epsilon-iron carbide, neutral oxygen interstitial, relative to the pure elements, supercell of 24 atoms by PBEsol -> energy of formation -0.69 eV
trigonal Ca3Au2Zn2Sb4 (#164), neutral vacancy on the calcium sublattice (12-fold site), relative to the pure elements, supercell of 44 atoms by HSE06 (remark: doubtful: it includes the strain energy of another functional's geometry) -> energy of formation 2.99 eV
MgIrRhAl (F-43m), neutral Mg vacancy, 32-atom cell, from the pure elements by mBEEF (remark: doubtful: it includes the strain energy of another functional's geometry) -> energy of formation 3.41 eV
SrNiCu2 (R3m), neutral C interstitial, 32-atom cell, from the pure elements by r2SCAN+rVV10 -> energy of formation 1.60 eV
cubic Pt7Ge (#225), neutral vacancy on the germanium sublattice, supercell of 32 atoms, under platinum-rich conditions by r2SCAN -> energy of formation 0.25 eV
trigonal ordered Sn0.3125Ge0.3125Si0.375 (#156), neutral vacancy on the silicon sublattice (site 3 of 6), relative to the pure elements, supercell of 48 atoms by r2SCAN (remark: doubtful) -> energy of formation -0.61 eV
triclinic TlCuTiTe3 (#2), neutral tellurium on the titanium site, relative to the pure elements, supercell of 36 atoms by PET-OMat-S (machine-learned potential) -> energy of formation 2.73 eV
cubic CaIn5O8 (#216), neutral vacancy on the calcium sublattice, relative to the pure elements, supercell of 56 atoms by AM05 (remark: doubtful: it includes the strain energy of another functional's geometry) -> energy of formation 4.60 eV
tetragonal MgRh2In (#123), neutral vacancy on the magnesium sublattice, relative to the pure elements, supercell of 32 atoms by optB88-vdW (remark: doubtful: it includes the strain energy of another functional's geometry) -> energy of formation 3.12 eV
monoclinic PbCdSn2Te4 (#10), neutral vacancy on the lead sublattice, relative to the pure elements, supercell of 32 atoms by MS1 (remark: doubtful: it includes the strain energy of another functional's geometry) -> energy of formation 1.21 eV
rhombohedral PbBi2S4 (#166), neutral vacancy on the bismuth sublattice, relative to the pure elements, supercell of 28 atoms by rVV10 -> energy of formation 3.85 eV
orthorhombic CdZn2SeTe2 (#21), neutral lithium interstitial, relative to the pure elements, supercell of 24 atoms by r2SCAN -> energy of formation -0.21 eV
orthorhombic In2Al2NAs3 (#38), neutral vacancy on the aluminum sublattice, relative to the pure elements, supercell of 32 atoms by HSE06 (remark: doubtful: it includes the strain energy of another functional's geometry) -> energy of formation 3.91 eV
orthorhombic Ga8P6AsSb (#38), neutral gallium on the phosphorus site (site 3 of 3), relative to the pure elements, supercell of 32 atoms by r2SCAN -> energy of formation 2.21 eV
rhombohedral Ta2W3 (#166), neutral vacancy on the tungsten sublattice (next to 4 Ta and 4 W), supercell of 35 atoms, under tantalum-rich conditions by LDA (remark: doubtful: it includes the strain energy of another functional's geometry) -> energy of formation 4.40 eV
cubic Hf6PtBi (#200), neutral vacancy on the bismuth sublattice, relative to the pure elements, supercell of 32 atoms by WC (remark: doubtful: it includes the strain energy of another functional's geometry) -> energy of formation 3.53 eV
TiNb2Pt (P42/mmc), neutral Nb-on-Ti antisite, 32-atom cell, from the pure elements by PET-OMat-S (machine-learned potential) -> energy of formation 0.21 eV
Ta4WC2N3 (P3m1), neutral W vacancy, 40-atom cell, from the pure elements by PBEsol -> energy of formation 5.32 eV
trigonal ordered In0.875Al0.125N (#156), neutral oxygen interstitial, relative to the pure elements, supercell of 48 atoms by MS-PBEl (remark: doubtful: it includes the strain energy of another functional's geometry) -> energy of formation -0.87 eV
rhombohedral Ru3Sn2S2 (#166), neutral tin on the ruthenium site, relative to the pure elements, supercell of 28 atoms by r2SCAN -> energy of formation 1.07 eV
hexagonal BaIrGa2 (#194), neutral hydrogen interstitial, relative to the pure elements, supercell of 32 atoms by PBEsol -> energy of formation -0.62 eV
tetragonal CaC4O4 (calcium squarate) (#141), neutral vacancy on the carbon sublattice (2-fold site), relative to the pure elements, supercell of 36 atoms by PBEsol -> energy of formation 1.36 eV
tetragonal Al7As5Sb2 (#119), neutral vacancy on the antimony sublattice, relative to the pure elements, supercell of 28 atoms by PBEsol -> energy of formation 3.10 eV
Rb2Li4SbBi (Pmm2), neutral Li-on-Sb antisite, 32-atom cell, from the pure elements by r2SCAN (remark: doubtful) -> energy of formation 4.22 eV